First-principles data

SnSe2, ultrathin sheet; DFT-PBEsol; average electron effective mass: 0.31 m₀
Zr2CaBaO6 (space group P4/mmm, no. 123); rigid-ion Morse (force field); mean atomic volume: 14 Å^3/atom